DFT results

TM predicts that Be₅Fe (F4̄3m) (-1.5% uniaxial strain along [001]) has a mean density of states in a window of roughly ±0.2 eV centred on EF of 0.500 states/eV per atom, a spin polarization near the Fermi level of -66.32 %, a largest single-site spin moment (m_max) of 1.475 μB, an E_strained − E_unstrained of 1.395 meV atom⁻¹ and a stress along the uniaxial loading direction (positive for tension) of -3.805 GPa.

r2SCAN gives NbSnPtSe₆ (R3) (on the lattice of NbSnPtS6) a mean density of states in a window of roughly ±0.2 eV centred on EF of 0.467 states/eV per atom.

r2SCAN predicts that HfVW2N2 (Amm2) has a mean density of states in a window of roughly ±0.2 eV centred on EF of 0.525 states/eV per atom.

PBEsol gives ordered Hf₃Al₀.₅Ga₀.₅N (Amm2) a mean density of states in a window of roughly ±0.2 eV centred on EF of 0.470 states/eV per atom.

r2SCAN predicts that Ti₅WRu₄ (P4/mmm) (at 2 GPa) has a mean density of states in a window of roughly ±0.2 eV centred on EF of 0.407 states/eV per atom.

HSE12 gives Ir₈Cu (I4/mmm) a mean density of states in a window of roughly ±0.2 eV centred on EF of 0.684 states/eV per atom.

PBEsol predicts that CeMnCuGe₂ (I4̄m2) (remark: doubtful: the average over energy may be far from the value at the Fermi level itself, and can even change the other way) has a mean density of states in a window of roughly ±0.2 eV centred on EF of 1.893 states/eV per atom and a spin polarization near the Fermi level of 32.99 %.

WC gives RuYF6 (R-3m) a mean density of states in a window of roughly ±0.2 eV centred on EF of 0.816 states/eV per atom, a spin polarization near the Fermi level of -99.95 % and a largest single-site spin moment (m_max) of 0.817 μB.

PBEsol predicts that Mn3CdO4 (Pmmm) (on the lattice of Mg3CdO4) has a mean density of states in a window of roughly ±0.2 eV centred on EF of 0.474 states/eV per atom, a spin polarization near the Fermi level of 33.38 % and a largest single-site spin moment (m_max) of 4.258 μB.

optB88-vdW gives TaW2Ti4Mo2 (C2/m) a mean density of states in a window of roughly ±0.2 eV centred on EF of 1.251 states/eV per atom.

MS-B86bl gives Pd₅Ag₂Se (I4mm) a mean density of states in a window of roughly ±0.2 eV centred on EF of 0.450 states/eV per atom.

r2SCAN gives ZrRh₆Al (P4/mmm) (-1% biaxial strain in the (001) plane) a mean density of states in a window of roughly ±0.2 eV centred on EF of 0.747 states/eV per atom, an E_strained − E_unstrained of 2.800 meV atom⁻¹ and a half-trace of the in-plane stress tensor (compression negative) of -2.950 GPa.

PBEsol predicts that La₂AlO₂ (I4/mmm) (on the lattice of La2InO2) has a mean density of states in a window of roughly ±0.2 eV centred on EF of 1.016 states/eV per atom.

PBEsol gives CoNiGe₂Si₂ (R3m) (+2% biaxial strain in the (0001) plane) a mean density of states in a window of roughly ±0.2 eV centred on EF of 0.254 states/eV per atom, an E_strained − E_unstrained of 8.854 meV atom⁻¹ and a half-trace of the in-plane stress tensor (compression negative) of 5.117 GPa.

HSE06 gives Y2W (I4/mmm) a mean density of states in a window of roughly ±0.2 eV centred on EF of 1.251 states/eV per atom and a mean Fermi velocity ⟨vF⟩ of 3.662 10⁵ m/s.

HSE06 gives Co₃PdPt₂ (Amm2) (on the lattice of Co3PdNi2) a mean density of states in a window of roughly ±0.2 eV centred on EF of 0.400 states/eV per atom, a spin polarization near the Fermi level of -53.19 % and a largest single-site spin moment (m_max) of 2.178 μB.

LDA predicts that B1 yttrium monoantimonide has a mean density of states in a window of roughly ±0.2 eV centred on EF of 0.148 states/eV per atom.

r2SCAN predicts that BaIrSiO₆ (P312) (+4.5% shear strain between [0001] and [11-20]) has a mean density of states in a window of roughly ±0.2 eV centred on EF of 0.189 states/eV per atom, a spin polarization near the Fermi level of 64.15 %, a largest single-site spin moment (m_max) of 1.519 μB, an E_strained − E_unstrained of 3.187 meV atom⁻¹ and a shearing stress of 1.551 GPa.

PBEsol predicts that Ni3N (P6322) (+1% uniaxial strain along [1-100], other dimensions held) has a mean density of states in a window of roughly ±0.2 eV centred on EF of 0.606 states/eV per atom, an E_strained − E_unstrained of 0.969 meV atom⁻¹ and a stress along the uniaxial loading direction (positive for tension) of 3.167 GPa.

PBEsol predicts that Cd₂WVN₄ (P6̄m2) has a mean density of states in a window of roughly ±0.2 eV centred on EF of 0.319 states/eV per atom, a spin polarization near the Fermi level of -50.68 % and a largest single-site spin moment (m_max) of 0.400 μB.

PBEsol gives Ir₇Al₃ (C2/m) (+1% biaxial strain in the (010) plane) a mean density of states in a window of roughly ±0.2 eV centred on EF of 0.577 states/eV per atom, an E_strained − E_unstrained of 3.524 meV atom⁻¹ and a half-trace of the in-plane stress tensor (compression negative) of 3.814 GPa.

PBEsol gives ZnMn₂CrO₆ (R3) (+1.5% biaxial strain in the (0001) plane) (remark: doubtful: the average over energy may be far from the value at the Fermi level itself, and can even change the other way) a mean density of states in a window of roughly ±0.2 eV centred on EF of 0.260 states/eV per atom and a spin polarization near the Fermi level of 96.08 %.

optB88-vdW gives MnRhP (P6̄2m) a mean density of states in a window of roughly ±0.2 eV centred on EF of 0.450 states/eV per atom, a spin polarization near the Fermi level of -61.77 % and a largest single-site spin moment (m_max) of 3.137 μB.

HSE06 predicts that WNi₄Al₃ (I4/mmm) (+2% uniaxial strain along [001]) has a mean density of states in a window of roughly ±0.2 eV centred on EF of 0.363 states/eV per atom.